At the HSE level, vacancy-assisted diffusion of substitutional Zr on Hf sites in monoclinic HfO<sub>2</sub> in P2<sub>1</sub>/c (path: the lowest for long-range travel along one line, charge -4) (remark: not checked against measurements) shows a migration barrier of 3.24 eV. At the GGA-PBEsol level, vacancy-assisted diffusion of substitutional S on O sites in bixbyite In<sub>2</sub>O<sub>3</sub> (path: the lowest for long-range travel, charge +2) (remark: not checked against measurements) shows a migration barrier of 2.24 eV. At the HSE06 on r²SCAN geometries level, Ru migration by the vacancy mechanism in ZrC in Fm-3m (on Zr's site, paired with a vacancy of Zr) (remark: not checked against measurements; a lower resting form isn't counted; a lower path may be missing; a hybrid on so coarse a k-mesh is unreliable in a metal; activation energies built on it missed their lab check) shows a migration barrier (in all three dimensions) of 4.08 eV. According to RPBE, vacancy-assisted diffusion of substitutional Au on Mo sites in Mo (path: the lowest for long-range travel) has a migration barrier of 1.34 eV. According to RPBE, the Y adatom on Y-terminated CrB-type YSi(010) (ideal cut, lowest-energy termination) (remark: the same calculation in r2SCAN missed its lab check on pure metals' adatoms; uses lower magnetic states in which it wasn't relaxed; this ideal face wouldn't be stable in equilibrium) has a migration barrier (along [001]) of 0.56 eV, an activation energy of diffusion, formation plus migration (along [001], stoichiometric crystal at 300 °C) of 2.89 eV, a migration barrier (across [001]) of 1.22 eV and an activation energy of diffusion, formation plus migration (across [001], stoichiometric crystal at 300 °C) of 3.54 eV. According to GGA-PBEsol, Al_Sc–V_Sc defect complex in cubic Al<sub>3</sub>Sc in Pm-3m (remark: the same calculation in r2SCAN missed its lab check on diffusion in compounds) has a migration barrier of 3.29 eV, an activation energy of diffusion, formation plus migration (stoichiometric crystal at 300 °C) of 6.28 eV and a migration barrier counted from the lowest metastable state on its path of 2.04 eV. At the r²SCAN level, Co<sub>i</sub> migration in α-Al<sub>2</sub>O<sub>3</sub> (path: the lowest for long-range travel within one plane, charge +1) (remark: not checked against measurements) shows a migration barrier of 3.01 eV and a migration volume (positive if pressure raises the barrier) of 5.9 Å³. According to HSE, N<sub>i</sub> migration in 3C-SiC (path: the lowest for long-range travel, charge 0) (remark: not checked against measurements) has a migration barrier of 2.12 eV.